We ran DFT (r2SCAN) on Sr3HfTi2O9 in P4/mmm (ε_biax = -1% in the (100) plane) and found that its energy relative to the unstrained cell is 3.505 meV/atom and its mean in-plane stress, positive in tension is -4.277 GPa. We ran DFT (PBE) on PtPdSi2 in Pmn21 (+2% uniaxial strain along [010], other dimensions held) and found that its mean distance to the nearest neighbour is 2.458 Å, its shortest distance from Si to its first shell of neighbours is 2.449 Å and its longest distance from Si to its first shell of neighbours is 2.897 Å. We ran DFT (PBEsol) on Hf3AuZn2 in P-3m1 (+2% [0001] uniaxial strain) and found that its density of states within about 0.2 eV of the Fermi level is 0.913 states/eV per atom, its energy relative to the unstrained cell is 2.447 meV/atom and its uniaxial stress, positive in tension is 2.216 GPa. We ran DFT (r2SCAN) on a sheet of WSeTe (remark: doubtful) and found that its ionization potential is 5.50 eV. We ran DFT (PBEsol) on Bi2TaNbO8 in Pm (-3% uniaxial strain along [100]) and found that its longest distance from Ta to its first shell of neighbours is 2.095 Å and its mean transverse strain is 0.345 %. We ran GFN1-xTB (tight binding) on Ag5FI4 in I4/mmm (remark: doubtful) and found that its hole mass (harmonic mean over directions) is 0.706 m_e. When VTiSSe3 in Pm is calculated with PBE+D3(BJ), the density is 5.355 g/cm³, the mean distance to the nearest neighbour is 2.434 Å, the lattice constant a is 5.808 Å, the lattice constant b is 3.360 Å, the lattice constant c is 5.844 Å and the β of the conventional cell is 90.17 °. We ran DFT-LDA on zinc-blende ZnS (under biaxial strain of +2.4% in the (001) plane, other dimensions fixed) and found that its hole mass (harmonic mean over directions) is 0.337 m_e, its energy relative to the unstrained cell is 12.01 meV/atom and its mean in-plane stress, positive in tension is 4.075 GPa. In the lab, unstrained ZnS (zincblende, F-43m) shows a hole mass of 0.59 m_e (300 K). When RuCo3GeSi3 in R3 (ε_biax = -1.5% in the (0001) plane) is calculated with DFT (PBEsol), the density of states within about 0.2 eV of the Fermi level is 0.571 states/eV per atom, the spin polarisation near the Fermi level is -35.69 %, the largest spin moment on one atom is 0.270 μB, the energy relative to the unstrained cell is 6.208 meV/atom and the mean in-plane stress, positive in tension is -5.948 GPa. When Bi2WO6 in Cmce (+1% uniaxial strain along [001]) is calculated with DFT (PBE) (remark: doubtful), the electron effective mass is 0.32 m_e. We ran HSE06@PBE on NaBaZrBiO6 in F-43m (ε_biax = +1.2% in the (001) plane) and found that its calculated band gap is 2.63 eV. When CuVOSe in Pmm2 is calculated with PET-OMat-S (machine-learned potential) (remark: doubtful: it relaxed to a cell whose proportions differ from the given one's by over 8%), the volume is 16.6 Å³/atom. We ran DFT-LDA on Hf2Si2SO7 in Cm (remark: doubtful: it includes the strain energy of another functional's geometry) and found that its formation energy is -3.17 eV/atom. When CdI2-type TiTe2 (+2.4% [1-100] uniaxial strain) is calculated with PBE+D3(BJ), the density of states within about 0.2 eV of the Fermi level is 0.476 states/eV per atom, the mean Fermi velocity is 4.383 10⁵ m/s, the energy relative to the unstrained cell is 3.261 meV/atom and the uniaxial stress, positive in tension is 1.741 GPa. We ran DFT (PBEsol) on FeCoPt in Imm2 and found that its magnetic moment is 1.59 μB/atom. When AlFe3O6 in R3 is calculated with hybrid DFT (HSE06), the magnetic moment is 0.50 μB/atom.